NaCa₃PtO₆ (R3̄c, rhombohedral) | r2SCAN | N(E_F) including spin-orbit coupling: 0.33 per eV per atom | binding energy per atom relative to free atoms (SOC included): 4.95 eV/atom
CaLaPt₂Zn₄ (Amm2, orthorhombic) | r2SCAN | bulk modulus B_0: 66 GPa